First-principles data

| Formula | Space group | Case | Theory | Result | observed |
|---|---|---|---|---|---|
| Hf<sub>2</sub>Nb<sub>2</sub>C<sub>3</sub> | C2/m, monoclinic | (101)-oriented surface | DFT (PBEsol) | surface energy 2.36 J/m² | - |
| niocalite Ca<sub>7</sub>NbSi<sub>4</sub>O<sub>17</sub>F | - | - | HSE06 hybrid DFT | calculated E<sub>g</sub> 5.59 eV | - |
| Na2In2GeSe6 | Cc | start: r²SCAN | GW (G₀W₀@r²SCAN) | calculated E<sub>g</sub> 3.06 eV | band gap 2.47 eV (monoclinic) |
| Ba<sub>2</sub>GeAs<sub>2</sub> | P2<sub>1</sub>/c, monoclinic | - | r²SCAN+rVV10 | ρ 5.29 g/cm3; E<sub>compound</sub> − E<sub>competing</sub> phases -23 meV per atom; cohesion energy 4.04 eV/atom | - |